Simulation summary

Si2H6(ads) → SiH3SiH2(ads) + H(ads) on Mo(321) at a Si precoverage of 5.4 nm⁻² (1.11 nm² cell) was studied in rev-vdW-DF2, where its transition-state Si–H bond length for the bond being broken equals 1.84 Å, its TS imaginary mode frequency with a frozen slab (absolute value) equals 445 cm⁻¹, its q_ads(TS), net Bader charge equals -0.72 e and its zero-point vibrational energy correction to the forward reaction barrier equals -0.06 eV.

The etch step *RuCl3 + *Cl → RuCl4(g) (the Ru is an adatom, and takes Cl from the terrace) on Cl-covered Ru(10-10) (6.5 Cl atoms per nm² on the terrace) (0.92 nm² cell) was studied in r2SCAN+rVV10 (remark: a structure isn't fully relaxed; r2SCAN+rVV10's magnetism here may be an artefact; the open-shell product is less sure), where its zero-point energy correction to the reaction energy, products separated equals -0.06 eV.

The band of the bend of OH bonded to Si (mixed with the Si-O stretch of OH bonded to Si; one mode per cell) at the reacting site before the step O-HfCl3* + MeOH → O-HfCl2(OMe)* + HCl (earlier: HfCl4 binds at O-H and loses Cl as HCl) on α-cristobalite SiO2(101) surface with 4.9 single silanol groups per nm² (1.6 nm² cell) was studied in r2SCAN+rVV10 (remark: such values missed their lab check in r2SCAN+rVV10), where its harmonic vibrational frequency equals 911 cm⁻¹.

the gas-phase reaction La(OAc)3 → La(OAc)2 + OAc was studied in a collision-limit estimate on PBE0-D3(BJ) (remark: not checked against measurements), where its log10 of the upper limit to the high-pressure-limit rate constant (s⁻¹) at 200 °C equals -41.9, its log10 of the upper limit to the high-pressure-limit rate constant (s⁻¹) at 300 °C equals -31.2 and its log10 of the upper limit to the high-pressure-limit rate constant (s⁻¹) at 400 °C equals -23.6.